{"formula": "Li (single atom) / free-standing pristine 1L 1T-SnS2", "xc": "RPBE on r2SCAN+rVV10 geometries", "remark": "the same calculation in r2SCAN+rVV10 missed its lab check", "maximum binding energy over all sites, relative to the free atom (positive = bound) [eV]": 2.50, "ΔETS for atom permeation, referenced to the gas-phase atom [eV]": 0.11}
{"formula": "amorphous SiO2 with a surface OH density of 4.1 nm⁻²", "case": "band of the O-H stretch of hydrogen-bonded OH bonded to Si (the 3rd highest in wavenumber of 3 such; one mode per cell) at the reacting site after the step O-H* + SiMe2(NMe2)2 → O-SiMe(NMe2)2* + CH4, 1.5 nm² cell", "xc": "rev-vdW-DF2", "remark": "such values missed their lab check in r2SCAN+rVV10; one small patch, and a learned potential made the glass; the product may have lower forms", "harmonic vibrational frequency [cm-1]": 2549}
{"formula": "one Mo atom on free-standing pristine monolayer 1H-MoS2", "xc": "HSE06+rVV10 on r2SCAN+rVV10 geometries", "remark": "the same calculation in r2SCAN+rVV10 missed its lab check; a lower state that displaces an atom of the sheet isn't counted", "maximum binding energy over all sites, relative to the free atom (positive = bound) [eV]": 1.67}
{"formula": "cyclo[C(CHCH)CHCHCHCH]* + O* → cyclo[C(CCH)CHCHCHCH]* + OH* on Mo(110)", "xc": "optB88-vdW//rev-vdW-DF2", "remark": "the same calculation in rev-vdW-DF2 missed its lab check", "reaction barrier referenced to the separately adsorbed reactants [eV]": 1.85}
{"formula": "underdense amorphous InGaZnO4 of density 5.24 g/cm³", "case": "O atom (bonded to 3 In and 1 Zn; 1.90 Å from the defect) at interstitial H (charge -1; as a hydroxyl; nearest metals Zn at 2.5 Å, In at 2.5 Å, In at 2.6 Å, Zn at 2.6 Å and In at 3.6 Å)", "xc": "r2SCAN", "remark": "not checked against measurements; a learned potential made the glass; metals trap two of the electrons, and in HSE06 such forms are almost never as stable as charge +1; includes a lasting rearrangement of the glass; without the cell's charged background, about 0.2 eV higher per unit of positive charge; with the core hole its sign may differ", "O 1s BE shift (initial state only) vs. mean O BE of the defect-free film [eV]": -0.04, "change in the atom's initial-state O 1s binding energy on introducing the defect [eV]": 0.19}
{"formula": "a-Al2O3 (7.2 OH/nm²)", "case": "Si atom (bonded to C and 3 Cl, and to O of the surface) of intact adsorbed Si(nPr)Cl3, coverage 0.90 per nm²", "xc": "r2SCAN on r2SCAN+rVV10 geometries", "remark": "one small patch, and a learned potential made the glass; the surface is metastable, as it has a lower form; at best metastable, as a reacted form is lower; a bond of the surface opens", "net Bader charge of the silicon atom in the ground state [e]": 2.86, "QTAIM charge of Si in the presence of the core hole, including the hole's charge [e]": 2.13, "extra electrons in the adsorbate's Bader volumes with the core hole relative to the ground state (overestimate of charge transfer)": 0.22}
{"formula": "BF3 on Ru(0001) bearing a (2×2) quarter layer of O at hcp sites", "case": "coverage 0.99 per nm², intact", "xc": "vdW-DF2", "d_min(B_ads-O_surf) [angstrom]": 1.58}
{"formula": "the reaction AlCl2I* → AlCl2* + I* on Al-terminated Al3Ta(110)", "xc": "harmonic transition-state theory on rev-vdW-DF2", "remark": "this method missed its lab check on barriers", "log10 of the forward rate constant in s⁻¹ at 200 °C": 8.3, "log10 of the forward rate constant in s⁻¹ at 300 °C": 9.1, "log10 of the forward rate constant in s⁻¹ at 400 °C": 9.6, "log10 of the reverse reaction rate per site in s⁻¹ at unit coverages and 300 °C": 11.3, "log10 of the reactive sticking coefficient at 300 °C": 0.0}
{"formula": "HF2⁻-induced splitting of the Si–N bond of the water-solvated silicon nitride cluster SiF3-NHSiH3", "case": "3 further explicit waters, etchant at 1 mol/L, associative path", "xc": "ωB97M-V/C-PCM//B3LYP-D4", "remark": "this method missed its lab check; the vibrations don't confirm a saddle", "ΔG_TS1 relative to the sum of the isolated reactants (Si–F bond making, T = 25 °C) [kJ/mol]": 30.1}
{"formula": "bare β-Si3N4 (0001) surface", "case": "O atom (in C2H3O; bonded to C, and to Si of the surface) of reacted acetic acid (split into C2H3O (on N and Si) and OH (on Si)), coverage 0.67 per nm²", "xc": "r2SCAN+rVV10", "remark": "the surface is metastable, as it has a lower form; other products may be lower", "internuclear distance of the oxygen-carbon bond [angstrom]": 1.29, "O(adsorbate)-Si(surface) bond distance [angstrom]": 1.73, "z coordinate relative to the highest non-hydrogen atom of the slab without adsorbate [angstrom]": 0.9}
{"formula": "amorphous indium gallium oxide (1:5 In:Ga) with one O replaced by N", "case": "at an O site originally bonded to Ga at 1.87 Å, Ga at 1.89 Å, In at 2.13 Å", "xc": "HSE06", "remark": "a learned potential made the glass; not checked against measurements, and a related check on crystals missed; the RPA puts such levels lower in energy; one site in one model", "transition level (+/-) below Ec [eV]": 1.12}
{"formula": "gaseous Ni(allyl)", "case": "name: (allyl)nickel", "xc": "ωB97M-V//ωB97X-D3(BJ)", "remark": "not checked against measurements", "adiabatic ionization potential [eV]": 6.73, "vertical electron affinity EA_v [eV]": 0.50, "adiabatic electron affinity (AEA) [eV]": 0.56, "negative-ion vertical detachment energy [eV]": 0.59}
{"formula": "gas-phase reaction MoCp(allyl)(CO)2 → MoCp(allyl)(CO) + CO", "xc": "r2SCAN-D4//PBE0-D3(BJ)", "remark": "this method missed its lab check; a ground state's spin is unsure", "enthalpy of bond dissociation at 298 K [kJ/mol]": 228.8}
{"formula": "amorphous In-Ga oxide (In:Ga = 1:1)", "case": "O atom (neighbours Ga at 1.84 Å (which has 4 O), In at 2.08 Å (6 O), In at 2.10 Å (5 O); 2.47 Å from the defect) at an O vacancy (charge 0; the missing O was bonded to 3 In and 1 Ga; nearest metals Ga at 1.7 Å, In at 2.0 Å, In at 2.5 Å, In at 2.7 Å and In at 3.2 Å)", "xc": "r2SCAN with a full core hole", "remark": "such values missed their lab check; a learned potential made the glass; it may ionize in a larger cell", "O K-edge absorption onset shift relative to the same atom without the defect [eV]": -0.39, "ΔE_centroid (O K-edge XAS, relative to the same atom without the defect) [eV]": -0.10}
{"formula": "bare W(110) substrate", "case": "ordered monolayer of the phosphonic acid C10H6F17O3P (R-PO(OH)2 → RPO3H* + ½ H2, R = 1H,1H,2H,2H-perfluorodecyl)", "xc": "optB88-vdW on rev-vdW-DF2 geometries", "remark": "this kind of calculation missed its lab check", "energetically most favorable coverage on a per-molecule basis (out of 2.36, 2.83 and 3.54) [molecules/nm²]": 3.54}
{"formula": "Nb5Pt3O", "sg": "P63/mcm", "case": "r2SCAN structure", "xc": "PBEsol + Boltzmann transport with a constant mean free path", "remark": "the same calculation in r2SCAN missed its lab check; the mean Hall coefficient's sign depends on the scattering that is assumed; may not be converged; so anisotropic that a polycrystal's value can lie far from the mean", "Hall carrier density at 295 K from the absolute value of the average Hall coefficient [×10²² cm⁻³]": 1.02, "Hall mobility per nanometre of carrier mean free path (T = 295 K) [cm²/Vs]": 3.36}